Calculated properties

Calculations on electrons in BSe3Tl in Cc with HSE06 + spin-orbit coupling yield a thermoelectric power (TEP) at 600 K with doping of 1e+18 per cubic centimetre of -531 μV/K, a thermoelectric power (TEP) at 600 K with doping of 1e+19 per cubic centimetre of -336 μV/K, a thermoelectric power (TEP) at 600 K with doping of 1e+20 per cubic centimetre of -164 μV/K and a thermoelectric power (TEP) at 600 K with doping of 1e+21 per cubic centimetre of -61 μV/K. Calculations on holes in ferruccite (sodium fluoroborate) with HSE06 + spin-orbit coupling (remark: The holes are so heavy that they may hop rather than move in bands, which the calculation assumes) yield a thermoelectric power (TEP) at 600 K with doping of 1e+18 per cubic centimetre of 893 μV/K, a thermoelectric power (TEP) at 600 K with doping of 1e+19 per cubic centimetre of 695 μV/K, a thermoelectric power (TEP) at 600 K with doping of 1e+20 per cubic centimetre of 496 μV/K and a thermoelectric power (TEP) at 600 K with doping of 1e+21 per cubic centimetre of 299 μV/K. With r2SCAN + spin-orbit coupling, we obtain for electrons in AgS2Y in P3m1 a thermoelectric power (TEP) at 600 K with doping of 1e+18 per cubic centimetre of -722 μV/K, a thermoelectric power (TEP) at 600 K with doping of 1e+19 per cubic centimetre of -524 μV/K, a thermoelectric power (TEP) at 600 K with doping of 1e+20 per cubic centimetre of -328 μV/K and a thermoelectric power (TEP) at 600 K with doping of 1e+21 per cubic centimetre of -152 μV/K. Calculations on electrons in Be2GeP4Si in I-4 with r2SCAN + spin-orbit coupling (remark: The undoped crystal's own electrons and holes change the coefficient by 10 μV/K or more up to 10¹⁸ per cm³ at 900 K, and the second set's often at heavier doping and lower temperature too. Those values hang on the gap, and on giving electrons and holes the same relaxation time. r2SCAN usually makes a gap too narrow. HSE06 gives these bands a gap of 1.55 eV) yield a thermoelectric power (TEP) at 600 K with doping of 1e+18 per cubic centimetre of -457 μV/K, a thermoelectric power (TEP) at 600 K with doping of 1e+19 per cubic centimetre of -265 μV/K and a thermoelectric power (TEP) at 600 K with doping of 1e+20 per cubic centimetre of -114 μV/K. Calculations on electrons in Al2BeN4Si in I-42m with r2SCAN + spin-orbit coupling yield a thermoelectric power (TEP) at 600 K with doping of 1e+18 per cubic centimetre of -481 μV/K, a thermoelectric power (TEP) at 600 K with doping of 1e+19 per cubic centimetre of -289 μV/K and a thermoelectric power (TEP) at 600 K with doping of 1e+20 per cubic centimetre of -142 μV/K. Calculations on holes in Ge2P2S6 in Pc with HSE06 + spin-orbit coupling yield a thermoelectric power (TEP) at 600 K with doping of 1e+18 per cubic centimetre of 700 μV/K, a thermoelectric power (TEP) at 600 K with doping of 1e+19 per cubic centimetre of 502 μV/K, a thermoelectric power (TEP) at 600 K with doping of 1e+20 per cubic centimetre of 308 μV/K and a thermoelectric power (TEP) at 600 K with doping of 1e+21 per cubic centimetre of 130 μV/K. Calculations on holes in CaO4Sr3 in Cmmm with r2SCAN + spin-orbit coupling yield a thermoelectric power (TEP) at 600 K with doping of 1e+18 per cubic centimetre of 828 μV/K, a thermoelectric power (TEP) at 600 K with doping of 1e+19 per cubic centimetre of 629 μV/K, a thermoelectric power (TEP) at 600 K with doping of 1e+20 per cubic centimetre of 433 μV/K and a thermoelectric power (TEP) at 600 K with doping of 1e+21 per cubic centimetre of 246 μV/K. Calculations on electrons in CuFSeSr in P4/nmm with HSE06 + spin-orbit coupling yield a thermoelectric power (TEP) at 600 K with doping of 1e+18 per cubic centimetre of -424 μV/K, a thermoelectric power (TEP) at 600 K with doping of 1e+19 per cubic centimetre of -232 μV/K and a thermoelectric power (TEP) at 600 K with doping of 1e+20 per cubic centimetre of -82 μV/K. With HSE06 + spin-orbit coupling, we obtain for electrons in molybdenum(VI) oxide (MoO3) in Pc a thermoelectric power (TEP) at 600 K with doping of 1e+18 per cubic centimetre of -762 μV/K, a thermoelectric power (TEP) at 600 K with doping of 1e+19 per cubic centimetre of -564 μV/K, a thermoelectric power (TEP) at 600 K with doping of 1e+20 per cubic centimetre of -367 μV/K and a thermoelectric power (TEP) at 600 K with doping of 1e+21 per cubic centimetre of -180 μV/K. With r2SCAN + spin-orbit coupling, we obtain for electrons in BaSr3Bi2O in I4mm (remark: The undoped crystal's own electrons and holes change the coefficient by 10 μV/K or more up to 10¹⁸ per cm³ at 900 K, and the second set's often at heavier doping and lower temperature too. Those values hang on the gap, and on giving electrons and holes the same relaxation time. r2SCAN usually makes a gap too narrow. HSE06 gives these bands a gap of 0.68 eV) a thermoelectric power (TEP) at 600 K with doping of 1e+18 per cubic centimetre of -411 μV/K, a thermoelectric power (TEP) at 600 K with doping of 1e+19 per cubic centimetre of -230 μV/K and a thermoelectric power (TEP) at 600 K with doping of 1e+20 per cubic centimetre of -89 μV/K. With HSE06 + spin-orbit coupling, we obtain for holes in Se4Te3Y4 in C2/m a thermoelectric power (TEP) at 600 K with doping of 1e+18 per cubic centimetre of 692 μV/K, a thermoelectric power (TEP) at 600 K with doping of 1e+19 per cubic centimetre of 494 μV/K, a thermoelectric power (TEP) at 600 K with doping of 1e+20 per cubic centimetre of 299 μV/K and a thermoelectric power (TEP) at 600 K with doping of 1e+21 per cubic centimetre of 117 μV/K. Calculations on electrons in strontium azide (Sr(N3)2) in Fddd with HSE06 + spin-orbit coupling yield a thermoelectric power (TEP) at 600 K with doping of 1e+18 per cubic centimetre of -574 μV/K, a thermoelectric power (TEP) at 600 K with doping of 1e+19 per cubic centimetre of -377 μV/K, a thermoelectric power (TEP) at 600 K with doping of 1e+20 per cubic centimetre of -190 μV/K and a thermoelectric power (TEP) at 600 K with doping of 1e+21 per cubic centimetre of -65 μV/K. With HSE06 + spin-orbit coupling, we obtain for electrons in KCaCl3 in Pm-3m a thermoelectric power (TEP) at 600 K with doping of 1e+18 per cubic centimetre of -483 μV/K, a thermoelectric power (TEP) at 600 K with doping of 1e+19 per cubic centimetre of -288 μV/K and a thermoelectric power (TEP) at 600 K with doping of 1e+20 per cubic centimetre of -116 μV/K. Calculations on holes in cristobalite-like boron phosphate with r2SCAN + spin-orbit coupling yield a thermoelectric power (TEP) at 600 K with doping of 1e+18 per cubic centimetre of 895 μV/K, a thermoelectric power (TEP) at 600 K with doping of 1e+19 per cubic centimetre of 697 μV/K, a thermoelectric power (TEP) at 600 K with doping of 1e+20 per cubic centimetre of 498 μV/K and a thermoelectric power (TEP) at 600 K with doping of 1e+21 per cubic centimetre of 300 μV/K. With r2SCAN + spin-orbit coupling, we obtain for holes in CaCN2 in R-3m a thermoelectric power (TEP) at 600 K with doping of 1e+18 per cubic centimetre of 674 μV/K, a thermoelectric power (TEP) at 600 K with doping of 1e+19 per cubic centimetre of 476 μV/K, a thermoelectric power (TEP) at 600 K with doping of 1e+20 per cubic centimetre of 282 μV/K and a thermoelectric power (TEP) at 600 K with doping of 1e+21 per cubic centimetre of 116 μV/K. Calculations on holes in molybdenum disulphide (MoS2) in P-6m2 with HSE06 + spin-orbit coupling yield a thermoelectric power (TEP) at 600 K with doping of 1e+18 per cubic centimetre of 580 μV/K, a thermoelectric power (TEP) at 600 K with doping of 1e+19 per cubic centimetre of 383 μV/K, a thermoelectric power (TEP) at 600 K with doping of 1e+20 per cubic centimetre of 196 μV/K and a thermoelectric power (TEP) at 600 K with doping of 1e+21 per cubic centimetre of 84 μV/K. With HSE06 + spin-orbit coupling, we obtain for electrons in niobium dioxyfluoride (NbO2F) in Ima2 a thermoelectric power (TEP) at 600 K with doping of 1e+18 per cubic centimetre of -660 μV/K, a thermoelectric power (TEP) at 600 K with doping of 1e+19 per cubic centimetre of -462 μV/K, a thermoelectric power (TEP) at 600 K with doping of 1e+20 per cubic centimetre of -264 μV/K and a thermoelectric power (TEP) at 600 K with doping of 1e+21 per cubic centimetre of -82 μV/K. Calculations on electrons in O9ScV3 in C2/c with r2SCAN + spin-orbit coupling yield a thermoelectric power (TEP) at 600 K with doping of 1e+18 per cubic centimetre of -677 μV/K, a thermoelectric power (TEP) at 600 K with doping of 1e+19 per cubic centimetre of -479 μV/K, a thermoelectric power (TEP) at 600 K with doping of 1e+20 per cubic centimetre of -285 μV/K and a thermoelectric power (TEP) at 600 K with doping of 1e+21 per cubic centimetre of -114 μV/K. With r2SCAN + spin-orbit coupling, we obtain for holes in O12TeTl6 in R-3 (remark: The undoped crystal's own electrons and holes change the coefficient by 10 μV/K or more up to 10²⁰ per cm³ at 300 K, up to 10²¹ at 600 K and up to 10²¹ at 900 K, and the second set's often at heavier doping and lower temperature too. Those values, of which some even have their sign reversed, hang on the gap, and on giving electrons and holes the same relaxation time. r2SCAN usually makes a gap too narrow. HSE06 gives these bands a gap of 0.81 eV; The holes are so heavy that they may hop rather than move in bands, which the calculation assumes) a thermoelectric power (TEP) at 600 K with doping of 1e+18 per cubic centimetre of -100 μV/K, a thermoelectric power (TEP) at 600 K with doping of 1e+19 per cubic centimetre of -102 μV/K, a thermoelectric power (TEP) at 600 K with doping of 1e+20 per cubic centimetre of -86 μV/K and a thermoelectric power (TEP) at 600 K with doping of 1e+21 per cubic centimetre of 170 μV/K. Calculations on electrons in Ba2S2Se2Sn in P21/m with HSE06 + spin-orbit coupling yield a thermoelectric power (TEP) at 600 K with doping of 1e+18 per cubic centimetre of -515 μV/K, a thermoelectric power (TEP) at 600 K with doping of 1e+19 per cubic centimetre of -322 μV/K, a thermoelectric power (TEP) at 600 K with doping of 1e+20 per cubic centimetre of -166 μV/K and a thermoelectric power (TEP) at 600 K with doping of 1e+21 per cubic centimetre of -76 μV/K. With r2SCAN + spin-orbit coupling, we obtain for holes in silicon dioxide (SiO2) in Cmc21 (remark: The holes are so heavy that they may hop rather than move in bands, which the calculation assumes) a thermoelectric power (TEP) at 600 K with doping of 1e+18 per cubic centimetre of 771 μV/K, a thermoelectric power (TEP) at 600 K with doping of 1e+19 per cubic centimetre of 573 μV/K, a thermoelectric power (TEP) at 600 K with doping of 1e+20 per cubic centimetre of 374 μV/K and a thermoelectric power (TEP) at 600 K with doping of 1e+21 per cubic centimetre of 177 μV/K. Calculations on electrons in Y6SeO12 in R-3 with HSE06 + spin-orbit coupling yield a thermoelectric power (TEP) at 600 K with doping of 1e+18 per cubic centimetre of -585 μV/K, a thermoelectric power (TEP) at 600 K with doping of 1e+19 per cubic centimetre of -388 μV/K, a thermoelectric power (TEP) at 600 K with doping of 1e+20 per cubic centimetre of -200 μV/K and a thermoelectric power (TEP) at 600 K with doping of 1e+21 per cubic centimetre of -67 μV/K. With HSE06 + spin-orbit coupling, we obtain for holes in Hg2MgS3 in Imm2 a thermoelectric power (TEP) at 600 K with doping of 1e+18 per cubic centimetre of 643 μV/K, a thermoelectric power (TEP) at 600 K with doping of 1e+19 per cubic centimetre of 446 μV/K, a thermoelectric power (TEP) at 600 K with doping of 1e+20 per cubic centimetre of 259 μV/K and a thermoelectric power (TEP) at 600 K with doping of 1e+21 per cubic centimetre of 112 μV/K. With r2SCAN + spin-orbit coupling, we obtain for holes in As3Mg2PSi2 in C2 a thermoelectric power (TEP) at 600 K with doping of 1e+18 per cubic centimetre of 600 μV/K, a thermoelectric power (TEP) at 600 K with doping of 1e+19 per cubic centimetre of 408 μV/K, a thermoelectric power (TEP) at 600 K with doping of 1e+20 per cubic centimetre of 249 μV/K and a thermoelectric power (TEP) at 600 K with doping of 1e+21 per cubic centimetre of 127 μV/K.